Compound  Symmetry  System  Theory  Remark  Result
As1 B1 O3 Sr3  P63/mmc, No. 194  -  LMBJ  doubtful  conduction-band effective mass 0.66 m0
CaY2Pt3  P4/mmm  -  MACE-MPA-0 (machine-learned potential)  -  volume per atom 21.6 Å³/atom
Au1 Pd2 Zr1  I4/mmm, No. 139  20 GPa  PBEsol  -  volume per atom 15.0 Å³/atom
Br8 Ca1 Ra2 Sr1  C2/m, No. 12  uniaxially strained by +2% along [010]  r2SCAN  -  largest Sr–ligand distance in the first coordination shell 3.318 Å
As1 B1 N4 Si1  R3, No. 146  -  PBEsol  -  volume per atom 13.1 Å³/atom
Al3 Au5 Cu1 Zr3  Imm2, No. 44  -  EAM (force field)  -  volume per atom 18.8 Å³/atom
PbCd2Te3  Imm2  -  PBEsol  -  volume per atom 38.0 Å³/atom
Rb2NaRhI6  P-3m1  -  r2SCAN  -  enthalpy of formation -1.24 eV per atom
Ni6 Sc4 Ti1 V1  C2/m, No. 12  -  r2SCAN  -  crystal density 5.904 g/cc; avg. NN distance r_NN 2.487 Å; unit cell dimension a 8.413 Å; lattice constant b 6.128 Å; length of lattice vector c 7.198 Å; β (conventional cell) 107.0 deg
Ag1 Al2 Ta1  P4/mmm, No. 123  -  r2SCAN  doubtful  c-axis Drude plasma frequency 4.088 eV
Cd3 Se2 Te3 Zn2  Imm2, No. 44  (010) in-plane biaxial strain of +2%  LDA  -  energy relative to the unstrained structure 6.173 meV/atom; average in-plane stress (σ_xx + σ_yy)/2 (tensile > 0) 1.721 GPa
antiperovskite Sc3InN  Pm-3m  -  MACE-MPA-0 (machine-learned potential)  without LO-TO splitting  highest optical phonon frequency at Γ 378 cm^-1